Computed values

orthorhombic GePd₂Si (Pmn2₁), (100) surface, film 5.2 angstroms in thickness by DFT-PBE → work function 4.52 eV
orthorhombic B₂FeNi (Pmn2₁), (010) surface, film 10.4 angstroms in thickness by DFT (LDA) (remark: doubtful) → work function 4.66 eV